Within HSE06+D3(BJ), C6H9TlF3NO (P21/c) is found to have a calculated smallest direct gap of 4.933 eV.
Within r²SCAN, monoclinic Cu2CdSiSe2Te2 (C2) (on the lattice of Cu2CdSiS2Te2) is found to have a calculated smallest direct gap of 1.024 eV.
hexagonal SnAs2O7 (P63/m) was studied in DD-r2SCANH, where its calculated smallest direct gap equals 6.560 eV.
monoclinic C10O10Re2 (C2/c) was studied in HSE06, where its calculated smallest direct gap equals 3.817 eV.
orthorhombic Cs2PdF3Br (Amm2) (-2.25% biaxial strain in the (001) plane) was studied in HSE12s, where its calculated smallest direct gap equals 3.742 eV.
Within HSE06, ScF3 (Pm-3m) (-3% uniaxial strain along [110]) is found to have a calculated smallest direct gap of 9.201 eV.
tetragonal MgZrF6 (P4/mmm) (+0.8% biaxial strain in the (001) plane) was studied in HSE06, where its calculated smallest direct gap equals 2.287 eV.
Within DD-PBE0, C14H14N4O4 (P-1) (+4.5% biaxial strain in the (100) plane) is found to have a calculated smallest direct gap of 5.072 eV.
Sr2CuO2I (R-3m) (-1.6% biaxial strain in the (0001) plane) was studied in HSE06, where its calculated smallest direct gap equals 4.201 eV, its energy relative to the unstrained cell equals 4.092 meV/atom and its mean in-plane stress, positive in tension equals -1.722 GPa.
Within rev-vdW-DF2, tetragonal TeCl4 (I41/amd) is found to have a calculated smallest direct gap of 2.900 eV.
triclinic SnTeS4 (P-1) (-0.5% biaxial strain in the (100) plane) was studied in vdW-DF-cx, where its calculated smallest direct gap equals 0.890 eV.
AlAgMo2O8 (P-3m1) was studied in HSE06, where its calculated smallest direct gap equals 5.000 eV.